We ran PET-OMat-S (machine-learned potential) on RuCo4InGa2 (I4/mmm) (remark: doubtful: the cell and its end members may not have kept one structure) and found that its energy of mixing from RuCo4Ga3 and RuCo4In3 in the P4/mmm structure is 36.69 meV/atom.